Calculated properties

| formula | space group | case | functional | remark | surface energy γ [J/m^2] |
|---|---|---|---|---|---|
| As4C3N3Zr9 | R3m | (0001) face | DFT (r2SCAN) | - | 0.04 |
| Ba16I48SrV7 | P-1 | (010) face | r2SCAN+U+rVV10 | - | 0.37 |
| N2STi3 | P63/mmc | (0001) face | DFT (r2SCAN) | - | 1.31 |
| CPaSi2V2 | I4/mmm | (001) face | DFT (r2SCAN) | - | 1.42 |
| NaAgSnTe2 | P4/nmm | (001) surface | r2SCAN+rVV10 | - | 0.26 |
| OsSbSe | P21/c | (001) face | r2SCAN+rVV10 | - | 1.50 |
| Ir2NiO6 | P321 | (10-11) face | DFT (r2SCAN) | - | 1.79 |
| YAg8Al4 | I4/mmm | (112) surface | DFT (r2SCAN) | - | 1.23 |
| Al11F2KO16 | R-3m | (0001) face | DFT (r2SCAN) | - | 0.17 |
| Ga2Hf5N3 | R-3m | (01-15) face | DFT (r2SCAN) | - | 1.74 |
| C2Hf4N3Ti2 | C2/m | (10-1) face | DFT (PBEsol) | - | 1.90 |
| Ba16HgO24Pt7 | Cmmm | (120) face | DFT (r2SCAN) | - | 0.69 |
| Ta2ZnN | P-3m1 | (0001) surface | DFT (r2SCAN) | - | 1.24 |
| chalcopyrite ZnSiAs2 | I-42d | (100) surface | DFT (r2SCAN) | - | 0.91 |
| ordered Sr0.5Ca0.5I2 | P2/c | (110) face | r2SCAN+rVV10 | - | 0.23 |
| ordered In1.5Al0.5O3 | Pna21 | (011) face | DFT (r2SCAN) | may be polar | 1.24 |
| Zr2WRu5B2 | P4/mbm | (310) surface | DFT (r2SCAN) | - | 3.10 |
| MoNbTi | I4mm | (105) face | DFT (r2SCAN) | - | 2.31 |
| B3Bi2Br3 | I4/mcm | (100) face | r2SCAN+rVV10 | - | 0.14 |
| AlSi4C4N | Pmn21 | (010) surface | DFT (r2SCAN) | - | 2.34 |
| O21PbTa3Y8 | C2 | (001) face | DFT (r2SCAN) | perhaps lowered by a distortion | 1.19 |
| BeSb2Sr2 | Ibam | (001) face | r2SCAN+rVV10 | - | 0.64 |
| Ag8CuGa7Mg15S32Ti | P1 | (110) face | DFT (r2SCAN) | - | 0.58 |
| α-Fe6Ga5 | - | (021) face | DFT (r2SCAN) | - | 1.75 |